Computed values

## CsAgYCl$_{5}$ (C2/c, #15)
r2SCAN with spin–orbit coupling results
r2SCAN gap with the coupling: 3.76 eV

## Mg$_{2}$HfZrN$_{4}$ (P2/m, #10)
r2SCAN with spin–orbit coupling results
r2SCAN gap with the coupling: 1.46 eV

## Na3Sc3HfO8 (R-3m)
r2SCAN with spin–orbit coupling results
r2SCAN gap with the coupling: 4.55 eV

## Ba$_{2}$PdCl$_{6}$ (P2$_{1}$/c, #14)
r2SCAN with spin–orbit coupling results
r2SCAN gap with the coupling: 1.90 eV

## Ca$_{2}$ScVO$_{6}$ (P2$_{1}$/c, #14)
r2SCAN with spin–orbit coupling results
r2SCAN gap with the coupling: 2.06 eV

## Cs$_{2}$KBi$_{2}$Br$_{9}$ (P$\bar{3}$m1, #164)
r2SCAN with spin–orbit coupling results
r2SCAN gap with the coupling: 1.92 eV

## C$_{12}$H$_{14}$N$_{4}$O$_{6}$ (P$\bar{1}$, #2)
r2SCAN with spin–orbit coupling results
r2SCAN gap with the coupling: 2.81 eV

## KLiHfCl6 (P-31c)
r2SCAN with spin–orbit coupling results
r2SCAN gap with the coupling: 4.73 eV

## CaZnGe$_{2}$N$_{4}$ (I$\bar{4}$, #82)
r2SCAN with spin–orbit coupling results
r2SCAN gap with the coupling: 2.16 eV

## RbGaO2 (Pbca)
r2SCAN with spin–orbit coupling results
r2SCAN gap with the coupling: 3.83 eV

## C12H9N3O2S (P-1)
r2SCAN with spin–orbit coupling results
r2SCAN gap with the coupling: 3.17 eV

## CsAgSiF$_{6}$ (P312, #149)
r2SCAN with spin–orbit coupling results
r2SCAN gap with the coupling: 3.80 eV

## C$_{10}$H$_{10}$N$_{4}$O$_{2}$S$_{2}$ (P$\bar{1}$, #2)
r2SCAN with spin–orbit coupling results
r2SCAN gap with the coupling: 3.06 eV

## HfZr$_{2}$Ni$_{4}$Bi$_{2}$Sb$_{2}$ (I$\bar{4}$2m, #121)
r2SCAN with spin–orbit coupling results
r2SCAN gap with the coupling: 0.48 eV

## Hg$_{3}$S$_{2}$ (Fdd2, #43)
r2SCAN with spin–orbit coupling results
r2SCAN gap with the coupling: 1.65 eV

## C14H14N2O3 (P-1)
r2SCAN with spin–orbit coupling results
r2SCAN gap with the coupling: 2.42 eV

## CuBr (Fm-3m)
r2SCAN with spin–orbit coupling results
r2SCAN gap with the coupling: 0.60 eV
experiment: CuBr (cubic, F-43m): band gap = 2.94 eV (300 K, direct)

## C3H9IN6O (P-1)
r2SCAN with spin–orbit coupling results
r2SCAN gap with the coupling: 3.72 eV

## La$_{4}$Al$_{2}$O$_{9}$ (P2$_{1}$/c, #14)
r2SCAN with spin–orbit coupling results
r2SCAN gap with the coupling: 4.75 eV

## Fr$_{2}$Pd$_{3}$S$_{4}$ (Fmmm, #69)
r2SCAN with spin–orbit coupling results
r2SCAN gap with the coupling: 1.52 eV

## Sr$_{2}$PdUO$_{6}$ (C2/m, #12)
r2SCAN with spin–orbit coupling results
r2SCAN gap with the coupling: 1.21 eV

## orthorhombic CdK2RbF5 (Immm)
r2SCAN with spin–orbit coupling results
r2SCAN gap with the coupling: 4.94 eV

## BaAl$_{4}$O$_{7}$ (Pnma, #62)
r2SCAN with spin–orbit coupling results
r2SCAN gap with the coupling: 5.06 eV

## CaC$_{2}$ (R$\bar{3}$m, #166)
r2SCAN with spin–orbit coupling results
r2SCAN gap with the coupling: 3.10 eV